Simulation summary

1. ordered Sr0.5Ca0.5S2 [P2/c, #13]: HSE06 average bond length from Sr to its 8 closest atoms 3.040 Å
2. ordered Sn2.5Ge0.5SiC [Cm, #8]: HSE06 cell volume per atom 22.2 Å³ per atom